DFT results

Formula, Symmetry, System, Method, Remark, (2+/3+) thermodynamic transition level above the valence band edge [eV], (2+/3+) thermodynamic transition level below the conduction band edge [eV], (+/2+) thermodynamic transition level above the valence band edge [eV], (+/2+) thermodynamic transition level below the conduction band edge [eV], (0/+) thermodynamic transition level above the valence band edge [eV], (0/+) thermodynamic transition level below the conduction band edge [eV]
h-BN, P63/mmc, interstitial Mo, DD-RSH-CAM, a lower state may be missing; less sure for a partly filled d or f shell; this method missed its lab check, 0.44, 6.29, 1.85, 4.88, 3.51, 3.22